Simulation summary

Formula & Space group & System & Method & Work function [eV] & lab value \\
\hline
tetragonal Ta4NiB (tantalum nickel boride) & P4/nbm, No. 125 & (112)-oriented surface, no spin & r2SCAN & 3.9 & - \\
AuGa2 & Fm-3m & (331) surface & r2SCAN & 4.4 & - \\
(211)-oriented A15 Mo3Os surface & - & - & r2SCAN+rVV10 & 4.5 & - \\
Ni8GeSi7 & P-1 & (1-11) surface, no spin & r2SCAN & 4.7 & - \\
HfSe & P-6m2 & (11-22) surface & r2SCAN+rVV10 & 3.2 & - \\
(011)-oriented AuCd-type MoPt surface & - & - & r2SCAN & 4.8 & - \\
(100)-oriented tetragonal Co-Ni compound Co4Ni5 surface & I4/mmm, No. 139 & - & r2SCAN & 4.6 & - \\
TiFe5 & Cmmm & (331) surface & r2SCAN & 3.9 & - \\
NiB4 & R-3m & (01-12) surface, no spin & r2SCAN+rVV10 & 5.1 & - \\
(110)-oriented tetragonal AsPt4Si2Sr2 surface & I-4m2, No. 119 & - & r2SCAN & 3.7 & - \\
(21-32)-oriented hexagonal Tb-Ni-Pb compound Tb5NiPb3 surface & P6_3/mcm, No. 193 & no spin & r2SCAN & 3.4 & - \\
(11-22)-oriented Mn5Si3-type Si3Y5 surface & - & - & r2SCAN+rVV10 & 3.3 & Si3Y5 (P63/mcm): work function = 3.5 eV \\
(201)-oriented monoclinic Nb-Pt compound NbPt3 surface & P2_1/m, No. 11 & - & r2SCAN & 5.0 & - \\
monoclinic Pt6Si5 (platinum silicide) & P2_1/m, No. 11 & (21-3)-oriented surface & r2SCAN & 5.1 & - \\
orthorhombic RuNbO4 (ruthenium niobium oxide) & Cmmm, No. 65 & (100)-oriented surface & r2SCAN+rVV10 & 4.8 & - \\
(101)-oriented tetragonal Sm-Co-Sn compound SmCo4Sn6 surface & I-42m, No. 121 & - & r2SCAN+rVV10 & 4.0 & - \\
hexagonal TiGe2 (titanium digermanide) & P6_222, No. 180 & (10-11)-oriented surface & r2SCAN & 4.5 & - \\
(111)-oriented tetragonal iron hemiboride surface & - & - & RPBE & 4.2 & Fe2B (I4/mcm): work function = 3.3 eV \\
(101)-oriented tetragonal GeHgIn2N4 surface & I-42m, No. 121 & - & r2SCAN & 4.8 & - \\
Y5SnTe5 & C2/m & (010) surface & r2SCAN+rVV10 & 3.6 & - \\
triclinic BiPd2O4 (bismuth palladium oxide) & P-1, No. 2 & (001)-oriented surface & r2SCAN & 4.4 & - \\
Ni4Cu4Zn & I4/mmm & (101) surface & r2SCAN & 4.6 & - \\
cubic Ti2Ni21B6 (titanium nickel boride) & Fm-3m, No. 225 & (111)-oriented surface, another cut & r2SCAN & 4.9 & - \\
TaRhP & Pnma & (012) surface & r2SCAN & 4.4 & - \\
rhombohedral Ca2Pd3Ge (calcium palladium germanide) & R-3m, No. 166 & (10-11)-oriented surface & r2SCAN+rVV10 & 2.9 & - \\
Ta3Al & Pm-3n & (211) surface & r2SCAN+rVV10 & 4.1 & - \\
(100)-oriented rock-salt terbium monoselenide surface & Fm-3m, No. 225 & - & r2SCAN+rVV10 & 2.8 & - \\
(0001)-oriented rhombohedral Nd-Ru-Pd compound Nd2Ru3Pd surface & R-3m, No. 166 & - & r2SCAN & 2.4 & - \\
(11-20)-oriented hexagonal Ca-La-Al compound CaLaAl surface & P6_3/mmc, No. 194 & - & r2SCAN & 3.2 & - \\
trigonal ZrTiTe3 (zirconium titanium telluride) & P-31c, No. 163 & (0001)-oriented surface & r2SCAN+rVV10 & 3.9 & - \\
Fe3InGe2 & P6/mmm & (0001) surface & r2SCAN & 5.0 & - \\
cubic BaWO3 (barium tungsten oxide) & Pm-3m, No. 221 & (210)-oriented surface & r2SCAN+rVV10 & 2.3 & - \\